{"compound": "P on Nb's site in amorphous Ni60Nb40", "system": "mean over sites", "method": "r2SCAN", "remark": "this method missed its lab check; a learned potential made the glass; some hops differ from the host atom's; only 1 site gave a value; sites were chosen for an easy hop of the host's atom", "ΔQ relative to Nb self-diffusion (ΔEm − Eb, vacancy mechanism, Eb > 0 for attraction) [eV]": -0.64}
{"compound": "Nb-site V in amorphous Ni₆₀Nb₄₀", "system": "site average", "method": "PBEsol on r²SCAN geometries", "remark": "the same calculation in r2SCAN missed its lab check; a learned potential made the glass; only 2 sites gave a value; sites were chosen for an easy hop of the host's atom", "ΔQ relative to Nb self-diffusion (ΔEm − Eb, vacancy mechanism, Eb > 0 for attraction) [eV]": 0.10}